DFT results

Nb3B3C (Cmcm, No. 63), structure optimized with r2SCAN, axes chosen so that b > a > c by HSE06 -> ρ₀λ product along a (constant mean free path approximation) 12.4 ×10⁻¹⁶ Ω m², (ρ₀λ)_b, constant mean free path 39.3 ×10⁻¹⁶ Ω m², product of bulk resistivity and electron mean free path for current along c, with constant mean free path 13.6 ×10⁻¹⁶ Ω m², ρλ (constant λ, from direction-averaged σ) 16.7 ×10⁻¹⁶ Ω m²
BaPdAs (P-6m2), r2SCAN structure by r2SCAN + SOC (remark: without dispersion, so weakly bound layers or chains may lie too far apart) -> ρ₀λ product along a (constant mean free path approximation) 12.9 ×10⁻¹⁶ Ω m², product of bulk resistivity and electron mean free path for current along c, with constant mean free path 110 ×10⁻¹⁶ Ω m², ρλ (constant λ, from direction-averaged σ) 18.3 ×10⁻¹⁶ Ω m²
NaAuIn2 (Cmcm, No. 63), r2SCAN-relaxed structure, a < c < b by LAK -> ρ₀λ product along a (constant mean free path approximation) 16.3 ×10⁻¹⁶ Ω m², (ρ₀λ)_b, constant mean free path 29.4 ×10⁻¹⁶ Ω m², product of bulk resistivity and electron mean free path for current along c, with constant mean free path 16.0 ×10⁻¹⁶ Ω m², ρλ (constant λ, from direction-averaged σ) 19.0 ×10⁻¹⁶ Ω m²
LiPdIn2 (Fm-3m, No. 225) by LAK (remark: not checked against measurements) -> ρ₀λ product (constant mean free path approximation) 12.5 ×10⁻¹⁶ Ω m²
hcp Mg (P63/mmc), r2SCAN structure by PBEsol -> ρ₀λ product along a (constant mean free path approximation) 9.74 ×10⁻¹⁶ Ω m², product of bulk resistivity and electron mean free path for current along c, with constant mean free path 8.87 ×10⁻¹⁶ Ω m², ρλ (constant λ, from direction-averaged σ) 9.43 ×10⁻¹⁶ Ω m²
TiP2 (Pnma), r2SCAN structure, axes b < a < c by PBEsol -> ρ₀λ product along a (constant mean free path approximation) 29.2 ×10⁻¹⁶ Ω m², (ρ₀λ)_b, constant mean free path 30.6 ×10⁻¹⁶ Ω m², product of bulk resistivity and electron mean free path for current along c, with constant mean free path 60.9 ×10⁻¹⁶ Ω m², ρλ (constant λ, from direction-averaged σ) 36.0 ×10⁻¹⁶ Ω m²
IrSb (P63/mmc), r2SCAN structure by r2SCAN (remark: the lattice has imaginary phonons at 295 K in one or more functionals) -> ρ₀λ product along a (constant mean free path approximation) 9.76 ×10⁻¹⁶ Ω m², product of bulk resistivity and electron mean free path for current along c, with constant mean free path 9.75 ×10⁻¹⁶ Ω m², ρλ (constant λ, from direction-averaged σ) 9.76 ×10⁻¹⁶ Ω m²
Mo3Ir (Pm-3n) by r2SCAN + SOC (remark: not checked against measurements; the phonons aren't converged; the lattice has imaginary phonons at 295 K in one or more functionals) -> ρ₀λ product (constant mean free path approximation) 11.1 ×10⁻¹⁶ Ω m²
hcp Ca (P63/mmc, No. 194) by r2SCAN + SOC (remark: not checked against measurements) -> ρ₀λ product along a (constant mean free path approximation) 17.8 ×10⁻¹⁶ Ω m², product of bulk resistivity and electron mean free path for current along c, with constant mean free path 14.2 ×10⁻¹⁶ Ω m², product of bulk resistivity and electron mean free path, averaged over current directions, with constant mean free path 16.4 ×10⁻¹⁶ Ω m²
Y3Rh3Ga8 (Immm, No. 71), r2SCAN-optimized geometry with lattice parameters a < b < c by PBEsol -> ρ₀λ product along a (constant mean free path approximation) 18.6 ×10⁻¹⁶ Ω m², (ρ₀λ)_b, constant mean free path 16.9 ×10⁻¹⁶ Ω m², product of bulk resistivity and electron mean free path for current along c, with constant mean free path 28.7 ×10⁻¹⁶ Ω m², ρλ (constant λ, from direction-averaged σ) 20.3 ×10⁻¹⁶ Ω m²
Zr2TlC MAX phase, relaxed using the r2SCAN functional by r2SCAN + SOC -> ρ₀λ product along a (constant mean free path approximation) 16.0 ×10⁻¹⁶ Ω m², product of bulk resistivity and electron mean free path for current along c, with constant mean free path 84.5 ×10⁻¹⁶ Ω m², ρλ (constant λ, from direction-averaged σ) 21.9 ×10⁻¹⁶ Ω m²
MnP-type PtGe (Pnma, No. 62), relaxed using the r2SCAN functional, b the shortest axis and c the longest by LAK -> ρ₀λ product along a (constant mean free path approximation) 18.4 ×10⁻¹⁶ Ω m², (ρ₀λ)_b, constant mean free path 16.6 ×10⁻¹⁶ Ω m², product of bulk resistivity and electron mean free path for current along c, with constant mean free path 20.5 ×10⁻¹⁶ Ω m², ρλ (constant λ, from direction-averaged σ) 18.3 ×10⁻¹⁶ Ω m²